Compound	Symmetry	Case	Functional	Average distance from each atom to its closest neighbor [Å]	Shortest bond length from Si to its first coordination sphere [Å]	Longest Si–neighbour distance in the first coordination sphere [Å]
Mn₂SiTeO₇	Cm	(001) in-plane biaxial strain of -2.4%, no out-of-plane cell relaxation	PBEsol	1.801	1.686	1.854